Formula, Case, Method, Remark, Result
the reaction CH3CH2CH3* → CH3CH2CH2* + H* on Mo(111), -, rev-vdW-DF2, not checked against measurements, "surface reaction energy ΔE, each adsorbate in its own cell -0.34 eV"
bare Ru(0001) slab, "reaction Ru(tmm)(CO)3 → C7H5O3Ru* + H* (by C-H scission; Ru(tmm)(CO)3 = tricarbonyl(trimethylenemethane)ruthenium) at a full inhibitor layer of HCOOH (bound by HCOOH → CHO2* + ½ H2; 7.6 per nm²), supercell area of 1.57 nm²", r2SCAN+rVV10, "not checked against measurements; the inhibitors move aside, over an unknown barrier", reaction energy from the separated reactants to the adsorbed products 2.28 eV